Simulation summary

| Crystal | System | Method | Remark | Trap energy ET − EV for the 0/-1 transition, with respect to the a-La2O3 valence band [eV] |
|---|---|---|---|---|
| O-deficient site (V_O) with added S close to the a-La2O3/a-SiO2 interface | 1.8 Å into the amorphous La2O3 from interface 1 | r2SCAN | one site in one model; one charge is only metastable; the glass itself may hold the carrier; the defect moves or rebonds away from this site; includes a wider rearrangement of the stack; its depth differs with its charge; the same calculation in HSE06 missed its lab check | 4.25 |